At the HSE06 level, an O atom (bonded to 2 Si at 1.62 to 1.66 Å with an angle of 136°; 5.9 Å from the defect's centre; 0.2 Å into the amorphous SiO2 from the interface) at interstitial H (charge -1; 0.3 Å into the Si from the interface) in a stack of SiO2 on Si(110) (remark: one small model of the interface) shows a net charge on O from ground-state IAO population analysis of -0.91 e.